Computed values

When ZrAs in Pnma is calculated with DFT-PBE, the net magnetic moment is 0.00 μB per atom.

When MgHgF3 in R-3m is calculated with r2SCANh, the net magnetic moment is 0.00 μB per atom.

When HfTiNi6 in P4/mmm is calculated with DFT (r2SCAN), the net magnetic moment is 0.00 μB per atom.

When LiMn2SnSe4 in I-42m is calculated with DFT-PBE, the net magnetic moment is 0.00 μB per atom.

We ran DFT (r2SCAN) on VFe3 in Fm-3m and found that its net magnetic moment is 1.36 μB per atom.

When NaVTcO5 in C2/c is calculated with DFT (r2SCAN), the net magnetic moment is 0.00 μB per atom.

We ran DFT (r2SCAN) on Sr2Ni3Si3P6 in R32 and found that its net magnetic moment is 0.00 μB per atom.

We ran DFT (r2SCAN) on Ca4Au5Cd3 in Pm and found that its net magnetic moment is 0.00 μB per atom.

When NaCu4S4 in P2/m is calculated with DFT (r2SCAN), the net magnetic moment is 0.00 μB per atom.

We ran hybrid DFT (HSE06) on Ba2CuAgBi2 in P-6m2 and found that its net magnetic moment is 0.00 μB per atom.

We ran r2SCAN+D3 on Rb2CuAuCl6 in I4/mmm and found that its net magnetic moment is 0.00 μB per atom.

We ran DFT-PBE on LuPdTl in P-62m and found that its net magnetic moment is 0.00 μB per atom.